DFT results

Formula; Space group; Case; Method; Calculated band gap [eV]; experiment
trigonal ordered In0.5Ga0.5P; P3m1; -3% isotropic strain within the (0001) plane; HSE06@PBE; 1.54; unstrained In0.5Ga0.5P (alloy, F-43m): band gap 1.85 eV (direct)